| formula | space group | method | remark | minimum lattice thermal conductivity [W m⁻¹ K⁻¹] |
|---|---|---|---|---|
| Zr₄AuC₂P | P6̄m2 | r2SCAN | metallic, and in good metals electrons carry most of the heat | 1.0 |